DFT results

[RPBE on r²SCAN geometries] WSi₂ (tungsten disilicide) (I4/mmm), boron on the silicon sublattice at the (110) stacking fault, one half-crystal displaced by 1/4[11̄1] relative to the other (remark: not checked against measurements): segregation energy at the site closest to the fault plane (negative = bound) = -0.214 eV
[B2GP-PLYP-D3(BJ)//ωB97X-D3(BJ)] gas-phase dissociative ionization e⁻ + AlBr3(py) → AlBr3 + pyridine⁺ + 2 e⁻, py: pyridine (remark: not checked against measurements): thermochemical reaction threshold ΔE(0 K) = 10.90 eV
[PBEsol] amorphous SiO2 with 4.1 OH per nm², band of the C-H stretch of CH2 bonded to C and N (the higher in wavenumber of 2 such; one mode per cell) at the reacting site before the step O-H* + O-Hf(NEtMe)3* → (O)2Hf(NEtMe)2* + HNEtMe (earlier: Hf(NEtMe)4 binds at O-H and loses NEtMe as HNEtMe), 1.5 nm² cell (remark: such values missed their lab check in r2SCAN+rVV10; one small patch, and a learned potential made the glass): harm. freq. = 2911 cm^-1
[LDA] perovskite phase of LaLuO₃, Pnma phase, (001) film biaxially strained by 0%, pseudocubic setting with a ≤ b (remark: not checked against measurements): unit cell parameter a = 4.104 Å, unit cell parameter b = 4.104 Å, c-axis lattice constant = 4.107 Å, V_cell/Z = 69.16 Å³, average cation–anion–cation bond angle between linked octahedra = 142.5 °, largest absolute difference between a cell angle and 90° = 1.7 °
[r²SCAN on r²SCAN+rVV10 geometries] Pca2_1 ZrO₂ (011) slab in vacuum (8 cation layers), polar axis c, in-plane lattice relaxed, with areas as cut, with 1 × (OH⁻ added on the positive face and H⁺ added on the negative face) per 38 Å² cell (remark: not checked against measurements; rough, as the bare film leaves this phase): E(products) − E(reactants) per pair of charges put on the faces when the bare slab takes up H₂O = 0.382 eV
[DLPNO-CCSD(T)/CBS//B3LYP-D4 plus ωB97M-V/SMD solvation] Si–C bond cleavage in Si(OH)₃-CH₂SiH₃ (SiC or SiCO cluster model) via acid hydrolysis with H₃O⁺ in water, 1 further explicit water, etchant at 1 mol/L, dissociative path (remark: this method missed its lab check; with so few waters the separated reactants lie too high, so the etchant seems too reactive): Gibbs energy of activation at 25 °C taken as the largest increase from the reactants or any preceding minimum = 156.6 kJ mol⁻¹, log10 of the reaction rate per bond in 1/s from the Eyring equation at 25 °C with 1 M etchant = -14.6
[HSE06 on r²SCAN+rVV10 geometries] B1 MgO with 2 substitutional Be on the Mg sublattice per 16-formula-unit supercell, (001) thin film clamped to the TiN substrate lattice, modeled by one SQS in space group P1 (remark: not checked against measurements): calculated VBM–CBM gap = 6.3 eV
[r²SCAN+rVV10] Re on Ta(110) in pseudomorphic registry, 3 ML: Φ = 4.75 eV, minimum first-layer–substrate Ta distance = 2.71 Å, Bader atomic charge averaged over the first layer = -0.46 e, magnitude of the Hirshfeld spin population N↑ − N↓ per atom in the top layer = 0.00 μ_B, d-band center of the top layer relative to the Fermi level = -0.65 eV